DFT results

With DFT-PBEsol, we obtain for Ni₄PdCo (P3m1) an elastic stiffness c13 of 129.1 GPa, an elastic stiffness c33 of 403.0 GPa, an elastic stiffness c44 of 84.36 GPa, a highest spin moment of any atom of 1.756 μ_B, a ν_VRH of 0.304 and a longitudinal sound velocity vl (polycrystalline) of 6.019 km/s.
With DFT-r2SCAN, we obtain for V₂Hf₂N₃ (Imm2) a DOS near EF (about ±0.2 eV) of 0.538 states/eV per atom.
With DFT-HSE06, we obtain for Ba3Sc4O9 (R-3) (+4.5% biaxial strain in the (11-20) plane, other dimensions held) a calculated E_gap of 4.74 eV.
Calculations on CuGdO₂ (P6₃/mmc) (at 1.5 GPa) with DFT-HSE06 yield a highest spin moment of any atom of 6.933 μ_B.